DFT results

| Compound | Space group | Functional | Calculated band gap [eV] |
|---|---|---|---|
| SnSi2Ge3 | I-4m2 | DFT-HSE06 | 0.82 |